First-principles data

Cl/Si₀.₅Ge₀.₅(100)-(2×1) at a coverage of one Cl on each dimer atom, etch step (*Ge)(*Si)(*SiCl)GeCl + Cl2(g) → (*Ge)(*Si)GeCl2 + *SiCl2 (Cl2 breaking the Ge-Si dimer bond), reacting Ge with initial Ge–Cl 2.16 Å, Ge–Si 2.41 and 2.47 Å and Ge–Ge 2.44 Å, 2.47 Å bond cleaved, 1.22 nm² supercell by r2SCAN+rVV10 (remark: a state is metallic, and so sensitive to the k-mesh; its k-points omit Γ, so the gap may be too wide; one random arrangement of the alloy) → calculated energy gap Eg of the thin slab with its surface states at the transition state 0.00 eV
α-quartz SiO₂(101̄0) surface with 7.6 vicinal Si-OH groups per nm², etch step (*O)3Si(OH) + HF(g) + NH3(g) → (*O)3SiF + H2O(g) + NH3(g) (HF replacing OH, with NH3 as the proton's relay), supercell cross-section 1.31 nm² by HSE06-D3(BJ)//r2SCAN+rVV10 → calculated energy gap Eg of the thin slab with its surface states prior to the reaction 7.55 eV, E_HOMO − E_vac of the slab before reaction -9.41 eV, lowest unoccupied level of the slab relative to the vacuum level before reaction -1.87 eV, calculated gap between the highest occupied and lowest unoccupied levels of the thin slab, surface states included, after the step and loss of any gaseous product 7.42 eV, highest occupied eigenvalue of the reacted slab, referenced to the vacuum level, with no gas-phase products present -9.29 eV, lowest unoccupied energy level of the slab relative to vacuum after the reaction step and removal of any gaseous product -1.87 eV
Si(111) with a single hydrogen atom chemisorbed on each first-layer silicon atom, etch step (*Si)SiBr3 + HBr(g) → *SiH + SiBr4(g) (HBr breaking the last Si-Si back bond; once the site has reacted with 2 HBr), supercell cross-section 1.15 nm² by HSE06-D3(BJ)//r2SCAN+rVV10 (remark: its k-points omit Γ, so the gap may be too wide; may include the relief of strain in an etched pit) → calculated gap between the highest occupied and lowest unoccupied levels of the thin slab, surface states included, after the step and loss of any gaseous product 1.93 eV, highest occupied eigenvalue of the reacted slab, referenced to the vacuum level, with no gas-phase products present -5.30 eV, lowest unoccupied energy level of the slab relative to vacuum after the reaction step and removal of any gaseous product -3.38 eV
clean (112̄0) AlN, reaction B(C2H5)3(g) → B(C2H5)2* + C2H5* (dissociative adsorption; B(C2H5)2 goes to the N atom and C2H5 to the Al atom) at two bonded surface atoms (bare Al and bare N), slab area 1.07 nm² per cell by HSE06-D3(BJ)//r2SCAN+rVV10 (remark: its k-points omit Γ, so the gap may be too wide) → calculated initial band gap Eg of the thin slab with its surface states 4.75 eV, E_HOMO − E_vac of the slab before the reaction step -6.55 eV, slab LUMO energy relative to vacuum before the reaction step -1.80 eV, calculated band gap Eg of the thin slab with surface states at the transition-state geometry 4.47 eV, calculated gap between the highest occupied and lowest unoccupied levels of the thin slab bearing the adsorbed products (surface states included) 4.21 eV
amorphous Si₃N₄ slab bearing 4.3 NH₂ and 4.3 NH per square nanometer of surface, etch step (*N)Si(OH)3 + H2O(g) → *NH + Si(OH)4(g) (H2O breaking the last Si-N back bond, with a neighbouring group of the surface as the proton's relay; once the site has reacted with 2 H2O), Si site, reactant r(Si-O) = 1.62, 1.64, 1.64 Å and r(Si-N) = 1.75 Å, rupture of the 1.75 Å bond, A_cell = 1.16 nm² by HSE06-D3(BJ)//r2SCAN+rVV10 (remark: its edge-sharing tetrahedra may be unusually reactive; one patch of a glass that a learned potential made; one site of one small amorphous model; the surface is metastable, as it has a lower form) → calculated gap between the highest occupied and lowest unoccupied levels of the thin slab, surface states included, after the step and loss of any gaseous product 4.46 eV, highest occupied eigenvalue of the reacted slab, referenced to the vacuum level, with no gas-phase products present -5.30 eV, lowest unoccupied energy level of the slab relative to vacuum after the reaction step and removal of any gaseous product -0.84 eV
(11̄02) surface of α-Al₂O₃, hydroxylated with 4.1 terminal and 4.1 bridging OH per nm², reaction O-H* + TiCl4 → O-TiCl3* + HCl (first ligand exchange), slab area 1.22 nm² per cell by HSE06-D3(BJ)//r2SCAN+rVV10 (remark: other bonds change too) → calculated E_gap (thin slab, incl. surface states, after reaction, any gas product removed) 4.34 eV, E_HOMO (slab, vs. vacuum, after reaction, any gas product removed) -8.07 eV, energy of the slab's lowest unoccupied state relative to the vacuum level after reaction and removal of any gas-phase product -3.73 eV